Computed values

Li7Al (space group #2) | HISS | ΘD (elastic) 425.6 K
MgNiO2 (space group #47) | LDA+U | orientationally averaged effective hole mass (harmonic average) 1.043 m0 | largest local magnetic moment (spin contribution) 1.620 μB
Pb2CdZnSe4 (space group P3m1) | PET-MAD-S 1.6 (machine-learned potential) | average volume per atom 32 Å3/atom
Ni3Fe (space group #59) | PBEsol | electronic density of states near the Fermi level (within about 0.2 eV) 0.879 states/eV per atom | degree of spin polarisation around EF -59.80 % | largest local magnetic moment (spin contribution) 2.717 μB; vs observed: Ni3Fe (Cu3Au type, Pm-3m): ordered moment = 2.97 μB (for Fe, ordered, neutron diffraction)
MgHg2Zn3Te6 (space group #25), at 4 GPa | GLLB-SC | effective mass of electrons 0.09 m0
Co4Ni (space group #71) | BEEF-vdW | average volume per atom 11 Å3/atom
RuAlO4 (space group #14) | PBEsol (remark: doubtful) | average volume per atom 10 Å3/atom
Nb2VW (space group P4/mmm) | HSE12s | electronic density of states near the Fermi level (within about 0.2 eV) 1.092 states/eV per atom | mean Fermi velocity ⟨vF⟩ 5.357 10⁵ m/s | C11 287.2 GPa | C12 194.9 GPa | C13 181.2 GPa | C33 294.1 GPa
CsCl-type SrSe (space group Pm-3m) | DD-RSH-CAM | calculated energy band gap 2.4 eV; vs observed: SrSe (NaCl type, Fm-3m): band gap = 3.81 eV (single crystal, 2 K, indirect, X conduction band to Gamma valence band)
Fe2SnSi (space group P4/mmm) | PBEsol | electronic density of states near the Fermi level (within about 0.2 eV) 0.539 states/eV per atom | mean Fermi velocity ⟨vF⟩ 2.678 10⁵ m/s | Hill-averaged shear modulus GH 70.40 GPa | aggregate Young's modulus Y (VRH) 188.5 GPa | C12 103.5 GPa | C44 55.93 GPa
VSn2S6 (space group R-3), on the lattice of NbSn2S6 | LDA | electronic density of states near the Fermi level (within about 0.2 eV) 0.461 states/eV per atom
TiPdSi (space group #62) | PBEsol+DMFT | largest long-lived d-shell local moment in the paramagnetic state 0.109 μB | largest instantaneous d-electron local moment 1.629 μB | quasi-particle mass in units of the bare band mass 1.155
V5CrRu4 (space group #123) | optB88-vdW | electronic density of states near the Fermi level (within about 0.2 eV) 1.292 states/eV per atom
C11H15CuCl2N2O2 (space group #1), at 1 GPa | rVV10 (remark: doubtful: the cell isn't fully relaxed) | effective mass of electrons 5.46 m0
C2H10BN (space group #14), at 3 GPa | HSE06+D3 | calculated energy band gap 7.9 eV
Fe2Co5 (space group #166), lattice fixed to that of Ru2Co5 | r2SCAN | electronic density of states near the Fermi level (within about 0.2 eV) 0.807 states/eV per atom | degree of spin polarisation around EF -67.70 % | largest local magnetic moment (spin contribution) 2.958 μB
MgNa2SnSe4 (space group #82) | r2SCAN | calculated energy band gap 2.3 eV
Mo2Se3Te (space group #160) | optB88-vdW (remark: doubtful: it includes the strain energy of another functional's geometry) | formation enthalpy -0.5 eV atom⁻¹
Na2TlNbO4 (space group I-42m) | MACE-MPA-0+D3(BJ) (machine-learned potential) | lowest zone-center optical phonon frequency (negative if imaginary) 37.05 cm⁻¹
Mo3Se4Te2 (space group #156), at 2 GPa | r2SCAN+D3(BJ) | average volume per atom 22 Å3/atom
CrNi3Te4 (space group R3m), spins parallel | HSE06 | largest local magnetic moment (spin contribution) 3.052 μB
K2AlGaS4 (space group #5) | LDA | orientationally averaged effective hole mass (harmonic average) 1.559 m0
C12H9NOS2 (space group #14), at 2 GPa | PBEsol+D3(BJ) | calculated energy band gap 2.3 eV
Sn3Pt2S7Se3 (space group #156) | PET-MAD-S 1.6+D3(BJ) (machine-learned potential) | formation enthalpy -0.5 eV atom⁻¹
Sr2SH2 (space group P-3m1) | r2SCAN | average volume per atom 21 Å3/atom
TaWMoN3 (space group #146) | MACE-MPA-0 (machine-learned potential) (remark: without LO-TO splitting) | highest optical phonon frequency at Γ 579 cm⁻¹
Ti2CSn (space group Ama2) | r2SCAN | calculated energy band gap 0.0 eV
Ru2As2TeSe (space group P-1) | r2SCAN+rVV10 (remark: doubtful) | orientationally averaged effective hole mass (harmonic average) 0.518 m0
CdHfN2 (space group #141) | PBEsol | B0 191 GPa
C12H32N2Se9 (space group #5) | rVV10 | mass density 2.166 g/cc | average nearest-neighbour interatomic distance 1.246 Å | unit-cell edge length a 13.73 Å | b 8.104 Å | cell parameter along the c axis 13.07 Å | interaxial angle β in the conventional cell 105.3 deg
Lu2ScAlO6 (space group #12), uniaxial strain ∥ [010]: +1.5% | MACE-MPA-0 (machine-learned potential) | average volume per atom 11 Å3/atom
Al3Y3AgCuHg (space group #174) | r2SCAN-L (remark: doubtful: it includes the strain energy of another functional's geometry) | formation enthalpy -0.5 eV atom⁻¹